First-principles data

Compound	Symmetry	Case	Theory	N(E) within ~0.4 eV of E_F [states/eV per atom]
Sr2Rh4Ga3Sn	P-4m2	Sn_Rh^{0} (site 1 of 3), supercell of 30 atoms	BLYP	0.513
OsO2Cl2	-	2D sheet	DFT-HSE06	0.569